Calculated properties

| Crystal | Symmetry | Case | Method | Remark | Result |
|---|---|---|---|---|---|
| alpha-quartz SiO2 | - | gallium on the silicon site paired with an interstitial potassium atom, energetically preferred configuration in each charge state | DD-r2SCAN | not checked against measurements | (0/1+) level relative to the valence band maximum 2.33 eV |
| 4H-SiC | P63mc | Al on Si's site next to a vacancy of C, on the hexagonal site of Si and the quasi-cubic site of C, net spin 0 μB at charge -1 and 1 μB at charge -2, in a metastable form at charge -1 | DFT-HSE06 | the spin is unsure | (2-/1-) level relative to the valence band maximum 3.04 eV; (2-/1-) level's depth below the conduction band minimum 0.10 eV |
| bixbyite Y2O3 | - | calcium on the yttrium site paired with zirconium on the yttrium site, energetically preferred configuration in each charge state | HSEsol | not checked against measurements | (0/1+) level relative to the valence band maximum 0.33 eV; ∂(ε(+1/0) − E_VBM)/∂P -7 meV/GPa; d(E_C − E_T)/dp, +1/0 level 34 meV/GPa |
| anatase TiO2 | #141 | aluminum on the titanium site paired with yttrium on the titanium site, energetically preferred configuration in each charge state | DFT-r2SCAN | its two charges lie on unlike sites or axes; not checked against measurements | (2-/0) level relative to the valence band maximum 0.45 eV; ∂(ε(0/-2) − E_VBM)/∂P -9 meV/GPa; d(E_C − E_T)/dp, 0/-2 level 6 meV/GPa |
| Zn4SeS3 | #215 | interstitial manganese atom, chemically ordered alloy | DFT-HSE06 | a lower state may be missing; less sure for a partly filled d or f shell; the host's gap may be too narrow; this method missed its lab check | (1+/2+) level relative to the valence band maximum 2.16 eV; (1+/2+) level's depth below the conduction band minimum 0.87 eV |
| diamond cubic Si | Fd-3m | As on Si's site next to interstitial Si, net spin 0 μB at charge +3 and 1 μB at charge +2 | DFT-r2SCAN | one charge is never the lowest (negative U); the pair isn't bound at some charges; one charge would lose its carrier to a band; this method missed its lab check | (2+/3+) level relative to the valence band maximum -0.02 eV; (2+/3+) level's depth below the conduction band minimum 0.79 eV |
| B-Nb2O5 | C2/c | Cd on Nb's site | r2SCAN with HSE06 band edges | a charge may not be stable; the host's gap is unsure; the carriers probably lie mostly on the host's atoms | (2+/3+) level relative to the valence band maximum 0.89 eV; (2+/3+) level's depth below the conduction band minimum 3.17 eV; (1+/2+) level relative to the valence band maximum 1.09 eV; (1+/2+) level's depth below the conduction band minimum 2.97 eV |
| ZrHfO4 | #7 | scandium on the hafnium site paired with tungsten on the hafnium site, ordered alloy, ground-state structure in each charge state | DFT-HSE06 | not checked against measurements | (1-/0) level relative to the valence band maximum 3.66 eV; ∂(ε(0/-1) − E_VBM)/∂P 13 meV/GPa; d(E_C − E_T)/dp, 0/-1 level -2 meV/GPa |
| orthorhombic Sb2Se3 | #62 | interstitial nitrogen atom | r2SCAN+rVV10 with HSE06 band edges | a lower state may be missing | (1-/3+) level relative to the valence band maximum 0.37 eV; (1-/3+) level's depth below the conduction band minimum 1.04 eV; (3-/1-) level relative to the valence band maximum 1.00 eV; (3-/1-) level's depth below the conduction band minimum 0.41 eV |
| α-Al2O3 | #167 | nitrogen on the oxygen site, spin magnetic moments of 1 and 0 μB in charge states 0 and -1, respectively | DFT-HSE06 | - | (1-/0) level relative to the valence band maximum 2.93 eV; (1-/0) level's depth below the conduction band minimum 5.18 eV |
| MgO | - | carbon on the oxygen site, spin magnetic moments of 0 and 1 μB in charge states +4 and +3, respectively | HISS | it has rearranged away from the named sites; one charge is never the lowest (negative U); an unsure charge correction; this method missed its lab check | (3+/4+) level relative to the valence band maximum 2.77 eV; (3+/4+) level's depth below the conduction band minimum 5.04 eV |
| GaAl7N8 | Cm | interstitial Pd, an ordered alloy | DFT-HSE06 | a lower state may be missing; not converged with the cell's size; less sure for a partly filled d or f shell; a charge may not be stable; the host's gap may be too narrow; this method missed its lab check | (1-/0) level relative to the valence band maximum 4.76 eV; (1-/0) level's depth below the conduction band minimum 0.47 eV |